Computed values

When Na interstitial migration in ordered zinc-blende GeSi (q = +1) is calculated with DFT-r2SCAN, the migration energy E_m for 3D transport is 1.10 eV.
When the orthorhombic BaLa2S4(102) surface [Pnma] (outermost layer BaS, subsurface Ba, from the bulk band edges) is calculated with DFT-HSE06, the ionization potential is 5.15 eV.